DFT results

At the r2SCAN+rVV10 level, the band of the bend of OH bonded to Si (mixed with the motion of the slab's own bonds; the lower in wavenumber of 2 such; one mode per cell) at the reacting site after the step Mo(CO)6 → Mo(CO)5* + CO on alpha-cristobalite SiO2 (101) surface carrying 4.9 × 10¹⁴ single silanols/cm² (in-plane cell area of 1.6 nm²) (remark: such values missed their lab check in r2SCAN+rVV10; the product may have lower forms; less sure, as it couples to atoms that were held) shows a vibrational frequency in the harmonic approximation of 825 cm^-1 and a harmonic freq. (deuterated, H → D) of 732 cm^-1.

According to PBEsol at r2SCAN's lattice, the V_N–C_N pair in c-BN (charge +2, Cs symmetry, local vibrational mode: the only one, mainly a stretch of B-C) (remark: may lie within the host's longitudinal optical band) has a vibrational frequency in the harmonic approximation of 1368 cm^-1.

At the PBEsol level, the band of the symmetric Ru-Si stretch of Si bonded to three Ru (one mode per cell) at the reacting site after the step SiH2Cl* → SiH2* + Cl* (earlier: SiH2Cl2 dissociates at its bond to Cl) on pristine Ru(0001) slab (in-plane cell area of 1.0 nm²) (remark: such values missed their lab check in r2SCAN+rVV10; two H had left the Si atom beforehand, which the equation doesn't show; the product may have lower forms) shows a vibrational frequency in the harmonic approximation of 378 cm^-1.

At the r2SCAN+rVV10 level, the band of the Ir-C stretch of CH3 bonded to Ir (one mode per cell) at the reacting site after the step Pt(MeCp)Me3 → Pt(MeCp)Me2* + Me* on pristine Ir(111) slab (in-plane cell area of 1.0 nm²) (remark: such values missed their lab check in r2SCAN+rVV10; other bonds also changed, which the equation doesn't show; the product may have lower forms) shows a vibrational frequency in the harmonic approximation of 514 cm^-1 and a harmonic freq. (deuterated, H → D) of 475 cm^-1.

At the rev-vdW-DF2 level, the band of the bend of OH bonded to two Al (the lower in wavenumber of 2 such; 2 modes per cell) at the reacting site before the step O-H* + RuCp2 → O-Ru(C5H5)* + CpH on OH-terminated α-Al2O3(0001) with 15.3 bridging OH nm⁻² (in-plane cell area of 1.4 nm²) (remark: such values missed their lab check in r2SCAN+rVV10; less sure, as it couples to atoms that were held) shows an intensity-weighted centroid of the harmonic frequencies of 773 cm^-1.

At the HSE06 at r2SCAN's lattice level, the C_P–C_P pair in zinc-blende InP (charge +2, Cs symmetry, local vibrational mode: the 2nd highest of 5, in a phonon gap) (remark: its lab check passed, but had no case like this) shows a harmonic wavenumber for a supercell of 64 lattice sites with single-k-point sampling of 257 cm^-1.

At the rev-vdW-DF2 level, the band of the twist of NH2 bonded to Ru and Si (mixed with the wag of NH2 bonded to Ru and Si; one mode per cell) at the reacting site after the step Ru(chd)(CO)3 → Ru(chd)(CO)2* + CO (chd = 1,3-cyclohexadiene) on NH2/NH-terminated β-Si3N4(0001) (6.0 NH2 nm⁻², 6.0 NH nm⁻²) (in-plane cell area of 1.5 nm²) (remark: such values missed their lab check in r2SCAN+rVV10; the product may have lower forms) shows a vibrational frequency in the harmonic approximation of 1001 cm^-1.

According to HSE06 at r2SCAN's lattice, B on Mg's site next to Sc on Mg's site in MgO (space group Fm-3m) (charge 0, C1 symmetry, local vibrational mode: the 2nd highest of 2, an asymmetric O-B-O stretch) (remark: its lab check passed, but had no case like this) has a vibrational frequency in the harmonic approximation of 824 cm^-1.